DFT results

hybrid DFT (HSE06) predicts that CaGeS2 (No. 227) has a computed band gap of 2.76 eV. DFT-PBEsol predicts that Al2GeSe (No. 122) has a me* of 0.32 mₑ. OFR2 predicts that Tl3CdBi (No. 11) (remark: doubtful) has a density of states within about 0.2 eV of the Fermi energy of 0.387 states/eV per atom. MACE-MPA-0 (machine-learned potential) gives Cd2PtSn (Cmc21) a lowest zone-center optical phonon frequency (negative if imaginary) of 42.90 cm-1. DFT-PBEsol predicts that CaCoSb2 (No. 129) (pressure: 2 GPa) has a volumetric strain of -3.343 %. DFT-PBEsol gives RuNiSi (No. 129) an average volume per atom of 12.0 Å³ per atom. DFT-PBEsol gives HfMoSi (No. 189) an average volume per atom of 16.1 Å³ per atom. DFT (r2SCAN) gives In3B2P5 (No. 123) an average volume per atom of 17.3 Å³ per atom. PBEsol+SOC predicts that CrPt2Ag (P4/mmm) has a density of states within about 0.4 eV of the Fermi energy of 0.676 states/eV per atom, a max. atomic spin moment ms of 2.258 Bohr magnetons and a maximum absolute m_orb over all atomic sites of 0.025 Bohr magnetons. vdW-DF3-opt2 gives AlAsS2 (No. 13) a computed band gap of 0.00 eV. DFT-PBEsol gives KSnP (P63mc) an average volume per atom of 28.9 Å³ per atom. DFT-PBEsol predicts that Li2PbSnS2Se2 (No. 3) has an average volume per atom of 23.1 Å³ per atom.